DFT (PBEsol) gives the band of the bend of OH bonded to Si (one mode per cell) at the reacting site before the step O-H* + SiMe3(NMe2) → O-SiMe3* + HNMe2 on α-quartz SiO2(10-10) with a vicinal silanol density of 7.6 nm⁻² (supercell cross-section 1.3 nm²) (remark: such values missed their lab check in r2SCAN+rVV10) a harmonic wavenumber of 1008 cm-1.